Computed values

Within rev-vdW-DF2, Pt_4 cluster on hydroxylated α-Al2O3(0001) with 15.3 bridging OH groups per nm² (unreacted with the surface) (remark: the same calculation in r2SCAN+rVV10 missed its lab check; the flat form isn't level) is found to have an energy of the heaped or upright form less the flat-lying form of -1.21 eV. the gas-phase dissociation Mo(NtBu)2(OH)2 → Mo(NtBu)(OH)2 + NtBu was studied in ωB97M-V//ωB97X-D3(BJ) (remark: not checked against measurements; a ground state's spin is unsure), where its bond dissociation energy (BDE) at 0 K equals 4.37 eV. Within a collision-limit estimate on CCSD(T)//PBE0-D3(BJ), the gas-phase reaction WCl5(CO) → WCl5 + CO (remark: not checked against measurements; spin-orbit coupling is treated only roughly; at the collision or kT/h limit) is found to have a log10 of the upper limit to the high-pressure-limit rate constant (s⁻¹) at 200 °C of 13.0, a log10 of the upper limit to the high-pressure-limit rate constant (s⁻¹) at 300 °C of 13.1 and a log10 of the upper limit to the high-pressure-limit rate constant (s⁻¹) at 400 °C of 13.1. Ru(EtCp) adsorbed on Ru(10-15) was studied in RPBE//rev-vdW-DF2 (remark: the same calculation in rev-vdW-DF2 missed its lab check), where its ΔEf (vs. Ru(s), CH4(g), H2(g)) equals 6.80 eV. The removal of one surface atom as CuI(g) on initially clean Cu(110) after adsorption of 8.4 I atoms per nm² (0.72 nm^2 surface supercell) was studied in r²SCAN+rVV10 (remark: not checked against measurements; a rebuilt layer, which a real surface needn't reach; an upper bound), where its ΔE_rem (minimum over sites found, any ligands supplied by the surface) equals 3.08 eV. Within rev-vdW-DF2, Mo(CH2CHCHCH2)3 on Mo(110) (remark: this method missed its lab check; some starts fell apart, so it may be short-lived) is found to have a chemisorption or physisorption energy (negative if bound) of -6.21 eV and a ΔEf (vs. Mo(s), CH4(g), H2(g)) of 7.71 eV. Within transition-state theory on r²SCAN-D4//PBE0-D3(BJ), the gas-phase reaction Ta(OEt)5 → Ta(OH)(OEt)4 + C2H4 (remark: not checked against measurements) is found to have a log10 k∞ (s⁻¹) at 200 °C of -13.4, a log10 k∞ (s⁻¹) at 300 °C of -8.7 and a log10 k∞ (s⁻¹) at 400 °C of -5.3. An O atom (bonded to 1 In and 2 Ga; 3.18 Å from the defect) at an O vacancy (charge +2; the missing O was bonded to 2 In, 1 Ga and 1 Zn; nearest metals Zn at 2.2 Å, In at 2.5 Å, In at 2.6 Å, Ga at 3.0 Å and Ga at 3.3 Å) in amorphous InGaZnO4 of low density (5.53 g/cm³) was studied in LAK on r²SCAN geometries (remark: such values missed their lab check; a learned potential made the glass; includes a lasting rearrangement of the glass), where its ¹⁷O quadrupole coupling C_Q (eQV_zz/h) equals 5.52 MHz. Within HSE06, a vacancy of O in HfSiO4 [I41/amd] (charge -1, spin 1/2, about Cs symmetry, nucleus: O with 1 Si at 1.63 Å and 2 Hf at 2.11 to 2.22 Å, 2.22 Å from the atom with the most spin) (remark: this charge is never the stable one) is found to have a smallest-magnitude principal value of the ¹⁷O hyperfine tensor of -8.46 MHz, a ¹⁷O principal hyperfine coupling constant (middle by magnitude) of -8.48 MHz, a ¹⁷O HFC principal value Aii (greatest in magnitude) of -15.7 MHz and a core correction A1c to the ¹⁷O Fermi-contact hyperfine coupling of -0.01 MHz. Within rev-vdW-DF2, a 5-atom W cluster on Si(111), with one CH3 on each top Si atom (lowest form found, unreacted with the surface) (remark: the same calculation in r2SCAN+rVV10 missed its lab check; rests on an intact structure that is metastable against reacting with the surface) is found to have a −E_form per atom of the adsorbed cluster, relative to isolated adatoms (positive = stable) of 4.56 eV, a ΔE for detaching one adatom to infinite separation on the surface of 6.65 eV and an energy cost of dividing into two surface-bound clusters with 3 and 2 atoms of 7.13 eV. polar orthorhombic (Pca21) Hf0.25Zr0.75O2 with Ce on 3.12% of the cation sites (stress-free, one quasi-random Zr24Hf7CeO64 cell, single domain, axis 1 the long one and 3 along the polarization as counted from fluorite) was studied in LDA (remark: not checked against measurements), where its piezoelectric coefficient d33 equals -3.6 pm/V, its piezoelectric coefficient d31 equals -0.7 pm/V, its piezoelectric coefficient d32 equals -2.6 pm/V, its piezoelectric coefficient d15 equals -1.7 pm/V, its piezoelectric coefficient d24 equals 8.7 pm/V and its d33,f (clamped film, along c) equals -4.80 pm/V. Within ωB97X-D3(BJ), the transition state for gas-phase oxidative addition of H2 to Co(CO)3 to give CoH2(CO)3 (doublet path, step 2 of 2) is found to have a breaking H–H bond length of 2.81 Å, a Mayer bond order of the breaking H–H bond of 0.03, a Co–H distance for the shorter bond formed in the reaction of 1.51 Å, a Mayer BO of the shorter Co-H bond created by the reaction of 0.73, a r(Co–H) for the longer of the bonds formed in the reaction of 1.54 Å and a Mayer bond order (MBO) of the longer Co–H bond made in the reaction of 0.74. The reaction O-H* + MoOCl4 → O-MoCl4(OH)* on a-Si2N2O with NH2, OH and NH surface densities of 1.7, 3.4 and 3.4 nm⁻² (at a gas pressure of 10 Pa, in a 1.18 nm² simulation cell) was studied in transition-state theory on optB88-vdW//r²SCAN+rVV10 (remark: r2SCAN+rVV10 missed its lab check on sticking probabilities; a higher saddle may lie on the way; its edge-sharing tetrahedra may be unusually reactive; one patch of a glass that a learned potential made; the product can fall back, so it assumes a further step that takes 1 s; the product is barely a minimum; the slab has a lower form; with estimated vibrations), where its lg(r_net / s⁻¹) per site, competing pathways excluded, T = 150 °C equals -8.8, its lg(r_net / s⁻¹) per site, competing pathways excluded, T = 250 °C equals -9.7, its lg(r_net / s⁻¹) per site, competing pathways excluded, T = 350 °C equals -10.5 and its lg(r_net / s⁻¹) per site, competing pathways excluded, T = 450 °C equals -11.0. an O vacancy in a stack of amorphous HfO2 between TiN(001) electrodes with 5.2 more O per nm² (6.1 Å from the electrode's outer plane at interface 1, in the amorphous HfO2, at a site bonded to 3 Hf, 8.6×10¹³ per cm²) was studied in LAK (remark: one site in one model; includes a wider rearrangement of the stack; a lone defect's would differ; not checked against measurements), where its formation energy at the metal gate Fermi level, chemical potential from O2 molecules equals 3.43 eV, its ΔE_scav for this O taking an inner N site of the electrode, with the N displaced towards or into the interface, negative if favorable equals 4.05 eV and its ΔE for O transfer from this site to the nearest interface (negative = exothermic) equals 1.63 eV. The band of the Si-O stretch of OH bonded to Si (mixed with the motion of the slab's own bonds; the lower in wavenumber of 2 such; one mode per cell) at the reacting site before the step O-H* + O-SiMe2(NMe2)* → (O)2SiMe2* + HNMe2 (earlier: SiMe2(NMe2)2 binds at O-H and loses NMe2 as HNMe2) on amorphous SiO2 surface carrying 4.1 × 10¹⁴ OH/cm² (supercell cross-section 1.5 nm²) was studied in r²SCAN+rVV10 (remark: not checked against measurements; one small patch, and a learned potential made the glass), where its absolute IR intensity A per cell (E-field perpendicular to the surface) equals 8.2 km/mol. Within ωB97M-V/SMD//B3LYP-D4, H2O + Si(OH)3(CH2SiH3) → SiH3(CH3) + Si(OH)4 (in water) (1 mol dm⁻³ in pure water, undissociated forms, no explicit solvent) (remark: checked against only a few measurements) is found to have a Gibbs free energy of reaction at 25 °C of -95.7 kJ mol⁻¹ and an electronic energy difference ΔEel (products minus reactants) of -82.9 kJ mol⁻¹. S on O's site in rhombohedral YOF [R-3m] was studied in r²SCAN with HSE06 band edges (remark: the host's gap may be too narrow; the carriers probably lie mostly on the host's atoms), where its (2+/0) thermodynamic transition level above the valence band edge equals 1.86 eV and its (2+/0) thermodynamic transition level below the conduction band edge equals 4.78 eV. Within r²SCAN+rVV10, polar orthorhombic Hf0.5Zr0.5O2 with Si substituting for 6.25% of the cations ((111)-oriented film at -1% biaxial strain, single Hf15Zr15Si2O64 special quasirandom structure, lowest unconstrained polarization-switching path found for 32 formula units) is found to have a saddle-point volume per cation site of 33.10 Å³ and a computed band-gap energy (at the transition state) of 4.54 eV. the gas-phase dissociative ionization e⁻ + tBuSH → CH3C(CH2)(CH3)SH⁺ (rearranged) + H + 2 e⁻ (parent molecule: tert-butanethiol) was studied in PBE0-D3(BJ)//ωB97X-D3(BJ) (remark: not checked against measurements), where its Eth (thermochemical, 0 K) equals 10.25 eV. SiBr(CH3)2 on W(110) was studied in RPBE//rev-vdW-DF2 (remark: the same calculation in rev-vdW-DF2 missed its lab check; some starts fell apart, so it may be short-lived), where its formation energy referenced to gas-phase CH4, SiH4, HBr and H2 equals 1.47 eV. A W atom (in F4W; bonded to 4 F, and to N of the surface) of reacted WF6 (split into F4W (on N and Si) and 2 × F (on Si)) on adsorbate-free β-Si3N4(0001) (surface concentration Γ = 0.67 nm⁻²) was studied in PBEsol ΔSCF on r²SCAN+rVV10 geometries (remark: its lab check passed, but had no case like this; the surface is metastable, as it has a lower form; its calibration, in a metal, may not carry over; other products may be lower; less sure, as electrons probably drifted into a level that the hole pulls down; functionals disagree widely; less sure for a transition metal in a compound), where its BE(W 4f7/2) relative to E_vac of the surface prior to adsorption (single-line experimental calibration) equals 41.24 eV. Within r²SCAN ΔSCF on r²SCAN+rVV10 geometries, a C atom (in C4H13HfN2O; bonded to 3 H and N; one of 4 alike) of the adsorbed product of the step O-Hf(NMe2)3* + H2O → O-Hf(NMe2)2(OH)* + HNMe2 (earlier: Hf(NMe2)4 binds at O-H and loses NMe2 as HNMe2) on hydroxylated (-111) surface of monoclinic HfO2 with 2.3 terminal and 2.3 bridging OH groups per nm² (surface concentration Γ = 0.76 nm⁻²) (remark: its lab check passed, but had no case like this; the product may have lower forms) is found to have a BE(C 1s) relative to E_vac of the surface prior to adsorption (single-line experimental calibration) of 290.28 eV. Within rev-vdW-DF2, Al(CH3CH(CH3)O) adsorbed on Al-terminated γ-TiAl(110) (remark: this method missed its lab check) is found to have an E_form using solid Al and CH4, H2O and H2 gases as references of 0.47 eV. CsCl-type RhZn was studied in r²SCAN+rVV10//rev-vdW-DF2 (remark: not checked against measurements), where its heat of formation equals -0.43 eV/atom.